Calculations on CCF₃/Rh(100) with rev-vdW-DF2 yield a shortest bond from adsorbate C to surface Rh of 2.10 Å, a C-C bond length within the adsorbate of 1.52 Å and a C-F bond length within the adsorbate of 1.36 Å.